DFT results

At the r²SCAN+rVV10 level, antipolar Pbca-ZrO₂ with 6.25% of the host cations replaced by barium and 3.12% of the oxygen sites left vacant to compensate (in-plane lattice fixed to the polar phase's (001) plane at +2% biaxial strain, most stable orientation of this phase, one Zr₃₀Ba₂O₆₂ special quasirandom structure) shows a mean Bader charge of Ba of 1.55 e, a mean Bader charge of Zr of 2.67 e and a mean Bader charge of O of -1.34 e.